Within r2SCAN meta-GGA, an O atom (bonded to 1 In and 3 Zn at 1.99 to 2.13 Å) in amorphous InGaZnO4 (cooled at 3 K/ps) (defect-free, quenched sample 7) (remark: such values missed their lab check; a learned potential made the glass) is found to have a ¹⁷O C_Q of 2.49 MHz and an electric field gradient asymmetry parameter of 0.85.